Calculated properties

Within r²SCAN, a hydroxyl's H at interstitial H (charge -1; with two electrons trapped on metals) in amorphous InGaZnO4 of low density (4.75 g/cm³) (remark: such values missed their lab check, which had only other elements; a learned potential made the glass; some sites may ionize in a larger cell; some sites aren't minima in HSE06; some sites include a lasting rearrangement of the glass; most sites are probably less stable than at charge +1) is found to have a mean abs(C_Q) for ²H over 34 sites of 0.257 MHz, a smallest absolute ²H quadrupole coupling constant C_Q among 34 sites of 0.161 MHz, a maximum magnitude of the ²H quadrupolar coupling constant C_Q over 34 sites of 0.319 MHz and a SD (1σ) of abs(C_Q) for ²H over 34 sites of 0.047 MHz.